| formula | space group | method | conduction band edge spin splitting (r2SCAN+G0W0 with SOC) [eV] | QP gap Eg (G0W0/r2SCAN, with spin-orbit interaction) [eV] | spin-orbit-corrected offset of the lowest empty d level above EC in single-shot GW starting from r2SCAN [eV] |
|---|---|---|---|---|---|
| triclinic copper metavanadate | - | spin-polarised G0W0@r²SCAN (with r²SCAN+U's spin-orbit coupling added) | 0.00 | 2.39 | 0.00 |
| FeTiSbO6 | P42nm | spin-polarised G0W0@r²SCAN (with r²SCAN+U's spin-orbit coupling added) | 0.00 | 3.26 | 0.00 |
| FeCrTeO6 | P42nm | spin-polarised G0W0@r²SCAN (with r²SCAN+U's spin-orbit coupling added) | 0.82 | 2.22 | 0.00 |